Simulation summary

r2SCAN meta-GGA run on InAlP2:Sn (P-4m2, [Sn] = 3.4×10²⁰ cm⁻³, 3.12% of Al sites), ordered alloy, neutral dopants in a periodic supercell, undoped r2SCAN lattice parameters, without SOC (remark: not checked against measurements; its carriers are neither clearly free nor bound) finished: calculated dopant-induced band-gap change ΔEg between host-derived band edges = -0.004 eV
a mean-field microkinetic model on r2SCAN+rVV10//rev-vdW-DF2 (worse than guessing on published processes) run on thermal ALD of RuAl on Al/Ru-terminated RuAl(110) from Ru(C6H6)(chd), then Al(CH3)3, doses: 10 Pa for 2 s then 100 Pa for 10 s, with 5 s purges, chd: 1,3-cyclohexadiene (remark: this model missed its lab check; the model has no sink for the precursor's carbon, so any that stays limits growth; the slab's lower magnetic state isn't used; no growth of RuAl, with solid C favoured; that may be false, as this functional puts deposition too far uphill) finished: net Al GPC at 400 °C = 0.00 atoms/nm², net Ru GPC at 400 °C = 0.00 atoms/nm²
r2SCAN molecular dynamics run on pristine (-111) facet of m-HfO2, one impact of a neutral 50 eV Ne atom, θ = 0°, aim point 0.1 Å from the topmost Hf atom, impact parameters 1.69 Å to O at the top and 0.10 Å to Hf at 0.9 Å below the top, T = 0 K (remark: the pseudopotentials make the closest collision's repulsion too high; the total energy wasn't well conserved; one trajectory, not a mean) finished: E_kin of the remaining atoms at the final time step (527 fs) = 5.13 eV, final potential energy gain after 527 fs = 5.81 eV, heat carried away to the surrounding material via damping during the entire 527 fs simulation = 7.94 eV
HSE06-D3(BJ)//r2SCAN+rVV10 run on clean InN(10-10), reaction CBr4(g) → CBr3* + Br* (dissociative adsorption; CBr3 goes to the In atom and Br to the N atom) at two bonded surface atoms (bare In and bare N), 1.61 nm² cell (remark: r2SCAN+rVV10 missed its lab check on barriers) finished: activation energy with respect to the adsorbed reactant = 0.63 eV, relative energy of the transition state (zero = separated reactants) = -0.71 eV, barrier for the reverse reaction = 1.53 eV
optB88-vdW//rev-vdW-DF2 run on the reaction BI3* → BI2* + I* on Mo(321) (remark: the same calculation in rev-vdW-DF2 missed its lab check; the saddle is mainly another motion than the bond's breaking; a reactant or product has no intact minimum; further bonds break past the saddle) finished: transition-state energy referenced to the vapor-phase reactant = -2.13 eV
rev-vdW-DF2//r2SCAN+rVV10 run on bare Cu(111), reaction NMe2* + H* → HNMe2 (ligand's removal by adsorbed hydrogen; following HNMe2 → NMe2* + H*), 0.88 nm² cell (remark: not checked against measurements) finished: reaction energy including product desorption = 0.08 eV, reaction energy with products still adsorbed = -0.77 eV, energy cost of desorbing the gaseous product from the surface = 0.85 eV
rev-vdW-DF2 run on adsorbed CHCHCC on Al-terminated Ni2Al3(10-11) finished: minimum adsorbate–surface C–Al distance = 2.00 Å, d_max(C-C) within the adsorbate = 1.47 Å, C-H bond length of the adsorbed species = 1.10 Å
r2SCAN meta-GGA run on Pb2ZrTiO6 (space group R3m), interstitial Pt (remark: the spin is unsure; a lower state may be missing) finished: number of singly occupied orbitals in the +5 charge state = 1, number of singly occupied orbitals in the +4 charge state = 0.0, number of singly occupied orbitals in the +3 charge state = 1, number of singly occupied orbitals in the +2 charge state = 0.0, μ_Pt in the PAW sphere at defect charge state q = +5 = 0.19 μB, μ_Pt in the PAW sphere at defect charge state q = +3 = 0.30 μB
RPBE//rev-vdW-DF2 run on SiHCl3 on the Si-terminated IrSi(011) surface (axes b < a < c) with a precoverage of 7.6 Cl per nm², supercell area of 1.57 nm² (remark: the same calculation in rev-vdW-DF2 missed its lab check on clean surfaces) finished: adsorption energy (negative values indicate binding) = 0.18 eV, adsorption energy relative to that on the clean surface (positive = destabilized) = -0.07 eV
r2SCAN meta-GGA run on RuSi (space group Pm-3m), under a constant hydrostatic tension of 2 GPa, in tension along [100], other stresses relaxed, stress and strain counted from the hydrostatic state (remark: past the first instability in r2SCAN) finished: Cauchy stress at 8.8% tensile strain = 28.0 GPa, Cauchy stress at 10% tensile strain = 29.1 GPa, Cauchy stress at 10.9% tensile strain = 29.2 GPa, Cauchy stress at 12.5% tensile strain = 28.6 GPa, Cauchy stress at 15% tensile strain = 27.4 GPa
r2SCAN meta-GGA run on amorphous indium zinc oxide with an atomic In:Zn ratio of 2:1, H atom (of a hydroxyl; nearest O at 0.986 and 1.83 Å; its O has In at 2.21 Å (which has 6 O), In at 2.23 Å (5 O)) at an O vacancy holding two H (charge +2; as one H on metal and a hydroxyl; the missing O was bonded to 4 In; nearest metals In at 1.9 Å, In at 2.0 Å, In at 2.4 Å, In at 2.6 Å and In at 3.3 Å) (remark: such values missed their lab check, which had only other elements; a learned potential made the glass; includes a lasting rearrangement of the glass) finished: ²H NMR quadrupolar coupling parameter C_Q = 0.230 MHz, asymmetry parameter η of the electric field gradient tensor = 0.09
r2SCAN meta-GGA run on PtYGe2 (space group No. 71), lattice parameters a < b < c finished: cell parameter a = 4.321 Å, lattice parameter b = 8.699 Å, c-axis lattice parameter = 16.445 Å
RPBE//rev-vdW-DF2 run on the reaction NH3* + F* → NH2* + HF* on Al-terminated NiAl(100) (remark: a lower minimum lies just before the saddle; a reactant or product has no intact minimum) finished: barrier height from the separately adsorbed reactants = 1.81 eV
r2SCAN+rVV10 run on hydroxylated m-ZrO2(-111) at a bridging OH coverage of 4.5 nm⁻², O atom (in OS; bonded to S, and to Zr of the surface) of reacted SOCl2 (split into OS (on O and Zr), HCl (with H from the slab, on Zr) and Cl (on Zr)), θ = 0.75 nm⁻² (remark: other products may be lower) finished: O-S bond distance = 1.50 Å, O–Zr bond length to the surface = 2.25 Å, z coordinate relative to the highest non-hydrogen atom of the slab without adsorbate = 0.8 Å
r2SCAN+rVV10//rev-vdW-DF2 run on HfSi(210) surface reaction SiBr3I* → SiBr2I* + Br* (Si-terminated slab, cell edges b < c < a) (remark: the same calculation in rev-vdW-DF2 missed its lab check; an adsorbate has partly split; a pose with a barely broken bond is lower; a lower path, on which other bonds change too, may exist; the barrier may be too low, as DFT didn't follow the whole path; it probably has a faster way to split) finished: activation energy from the adsorbed reactant = 0.17 eV
HSE06 hybrid DFT run on near-interfacial V_O defect with one F atom added, a-Al2O3 on a-SiO2, 1.7 Å from interface 1 on the amorphous SiO2 side (remark: one site in one model) finished: spin-only total magnetic moment of the supercell, charge state 0 = 1 μB, shortest bond distance from the F atom, to a neighbouring Si, charge state 0 = 1.570 Å, IAO partial charge on F (charge state 0) = -0.52 e, highest Hirshfeld atomic spin density, on Si, q = 0 = 0.31 μB